First-principles data

| Crystal | Space group | Case | Method | Nearest-neighbour Fe–As distance, charge state 0 [Å] | Iron displacement from the lattice site in the 0 charge state [Å] | Nearest-neighbour Fe–As distance, charge state -1 [Å] | Iron displacement from the lattice site in the -1 charge state [Å] |
|---|---|---|---|---|---|---|---|
| ordered In0.25Al0.75As | P-43m | point defect Fe_In, an ordered alloy | DFT (r2SCAN) | 2.45 | 0.01 | 2.45 | 0.00 |